First-principles data

A (1 1 0) slab of B2 AgCd (slab thickness = 9.4 Å) was studied in r²SCAN+D3(BJ), where its work function equals 4.34 eV.

A (11$\bar{2}$0) slab of 6R-CaSi$_{2}$ (space group R$\bar{3}$m) (slab thickness = 3.9 Å) was studied in RPBE (remark: doubtful: it includes the strain energy of another functional's geometry), where its surface energy equals 0.79 J/m2.